Calculated properties

When Ba8CaSe3Te6 [P31m] is calculated with PET-MAD-S 1.6 (machine-learned potential), the cell volume per atom is 39.8 Å^3/atom. When a v_{Hf}^0 center (13-fold site) in tetragonal Hf5 Se4 [I4/m, #87] (27 atoms/cell) is calculated with DFT (r2SCAN), the average outward displacement of the defect's nearest neighbors is -0.004 Å and the maximum displacement of a host atom from its unrelaxed position is 0.129 Å.